Simulation summary

With r²SCAN-D4/SMD//B3LYP-D4, we obtain for HCl-mediated Si–O bond scission in the SiO2 model cluster Si(OSiH3)2(OH)-OSiH3 in water (3 further explicit waters, etchant at 1 mol/L, its parts already together, an alternative to the lowest path found, associative path) (remark: this method missed its lab check) a Gibbs energy barrier at 25 °C (largest rise from the reactants or any minimum reached first) of 99.5 kJ/mol.